DFT results

polar orthorhombic ZrO₂ by LDA (remark: doubtful: it includes the strain energy of another functional's geometry) → formation energy per atom -3.87 eV atom⁻¹ [lab value: ZrO2 (phase not stated): formation enthalpy -1097 kJ/mol (298 K)]
orthorhombic TiV₂W₃N₆ in Imm2, -1.5% axial strain in the [001] direction by PBE → average DOS within approximately ±0.4 eV of the Fermi level 0.375 states/eV per atom, ΔE vs. the undeformed cell 4.015 meV per atom, stress along the uniaxial loading direction (positive for tension) -8.795 GPa
tetragonal SrNb₂O₆ in P4/mmm, +2.25% isotropic strain within the (001) plane by PBEsol (remark: doubtful) → conduction-band effective mass 0.40 m0
SnSSe, sheet, +1% biaxial strain in its plane by SCAN (remark: doubtful) → ionization potential (IP) 6.82 eV
orthorhombic ZrSi₃O₈ in Fmm2 by PBEsol → conduction-band effective mass 0.74 m0
dyscrasite (Ag₃Sb) in Pmm2, +1.5% isotropic strain within the (001) plane by r²SCAN → maximum distance from Sb to its first-shell neighbors 3.284 angstrom, strain perpendicular to the (001) plane -2.060 %
Pb3Ge5 in P3m1 by PET-OMat-S (machine-learned potential) → formation energy per atom 0.22 eV atom⁻¹
tetragonal TiNi in P4/nmm by r²SCAN → average DOS within approximately ±0.2 eV of the Fermi level 1.192 states/eV per atom
orthorhombic Pb₃SnTi₂O₉ in Cmm2 by HSE06 → computed lowest direct band-gap energy E_dir 3.507 eV
Sc2BiNiO6 in R3 by MACE-MPA-0 (machine-learned potential) → mean atomic volume 12.5 Å³ per atom
rock salt ScAs in Fm3̄m by MACE-MPA-0 (machine-learned potential) → longitudinal wave velocity of the polycrystalline aggregate 5.732 km s⁻¹, speed of sound (shear waves, polycrystal) 3.414 km s⁻¹, Debye characteristic temperature from elastic data 409.8 K
trigonal ordered Hf₀.₂Ti₀.₈Se₂ in P3̄m1, at 4.5 GPa by PBE+D3(BJ) → mean atomic volume 19.5 Å³ per atom